DFT results

[DFT-PBEsol] orthorhombic TaNb2WP4 (Pmm2), Ti_Nb (site 2 of 2), sublattice concentration 1/8: average DOS within approximately ±0.4 eV of the Fermi level = 0.316 states/eV per atom
[HISS] rhombohedral InCrO3 (R-3), (10-11) slab, t_film = 8.6 Å: valence band maximum below the vacuum level = 6.13 eV
[DFT (r2SCAN)] orthorhombic K3RbGe2I8 (Amm2): E_form = -1.20 eV/atom
[DFT-PBEsol] trigonal ZrSiC2 (P3m1), neutral Li_i, 36-atom supercell: computed largest gap near EF = 0.826 eV, computed HOMO-LUMO energy gap ΔEHL = 0.000 eV
[DFT (r2SCAN)] Pb4Sn3Se7 (C2/m), In substituting for Pb (site 2 of 2), 1 in 12: cell parameter a = 7.464 Å, lattice parameter b = 4.317 Å, lattice parameter c = 24.71 Å, relative variation of the volume per atom = -0.792 %
[M05] monoclinic InGa3P3Sb (Cm): computed bandgap = 0.98 eV
[DFT-PBEsol] trigonal Ba3CaRu2O9 (P-3m1), Hf_Ba (site 1 of 2), sublattice concentration 1/6 (remark: doubtful: the average over energy may be far from the value at the Fermi level itself, and can even change the other way): average DOS within approximately ±0.4 eV of the Fermi level = 0.636 states/eV per atom
[r²SCAN+SOC] Np2Pt2In (P4/mbm), (100) surface, 7.6 Å film: electron work function = 3.28 eV
[hybrid DFT (HSE06)] ScVO3 (Pnma): net spin moment = 0.40 μ_B/atom
[GAM] hexagonal ZrNi2Sn (P63/mmc) (remark: doubtful: it includes the strain energy of another functional's geometry): E_form = -0.47 eV/atom
[BEEF-vdW] monoclinic CuZnHgBSe4 (C2): computed bandgap = 0.34 eV
[SevenNet-0 (machine-learned potential)] tetragonal RbScO2 (I-42d), (110) slab, t_film = 10.5 Å: E_surf = 0.90 J/m2
[DFT-PBEsol] orthorhombic GdPd2Si (Pnma): average DOS within approximately ±0.4 eV of the Fermi level = 0.502 states/eV per atom, degree of spin polarisation around EF = -11.93 %, largest on-site spin moment = 6.998 μB
[DFT-PBEsol] hexagonal LiAgC2 (P-6m2), (11-20) slab, t_film = 7.5 Å: E_surf = 0.27 J/m2
[DFT (r2SCAN)] Fr2NaAsBr6 (Fm-3m), (110) surface, 7.8 Å film: E_surf = 0.14 J/m2
[DFT (r2SCAN)] orthorhombic Fr2BeSe2 (Ibam), Cu_Be, sublattice concentration 1/6: cell parameter a = 7.553 Å, lattice parameter b = 14.59 Å, lattice parameter c = 6.413 Å, ⟨dNN⟩ (dopant site, 4-fold coordination) = 2.460 Å, relative variation of the volume per atom = 1.056 %
[DFT-PBEsol] orthorhombic Ca3Al2Si2 (Immm), (010) slab, t_film = 11.1 Å: E_surf = 1.00 J/m2
[DFT (LDA)] cinnabar (HgS) (P3221), Se substituting for Hg, 1 in 12: computed largest gap near EF = 0.959 eV, computed HOMO-LUMO energy gap ΔEHL = 0.959 eV; vs experimental value: undoped HgS (P3121): band gap 2.1 eV (red form)
[DFT (LDA)] Sc5In2GaN8 (Cm), neutral N vacancy (site 6 of 8), 32-atom cell, from the pure elements (remark: doubtful: it includes the strain energy of another functional's geometry): E_f = 2.92 eV
[DFT (r2SCAN)] hexagonal ordered Hf0.5Zr0.5N (P63/mmc), (11-20) slab, t_film = 7.9 Å: average DOS within approximately ±0.2 eV of the Fermi level = 0.324 states/eV per atom
[DFT (r2SCAN)] orthorhombic Ba2F5 (Ibam), Cl_F (site 2 of 3), 5% Cl substitution: average DOS within approximately ±0.4 eV of the Fermi level = 0.558 states/eV per atom
[DFT (r2SCAN)] Ti2Fe3Sb2 (R3m), (11-20) surface, 6.3 Å film: electron affinity = 4.19 eV
[r²SCAN+SOC] tetragonal Ag6Al (I4/mmm), (101) slab, t_film = 8.7 Å: electron work function = 4.15 eV
[hybrid DFT (HSE06)] tetragonal AgCuIn2S4 (I-42m), (100) slab, t_film = 14.1 Å: computed bandgap = 1.22 eV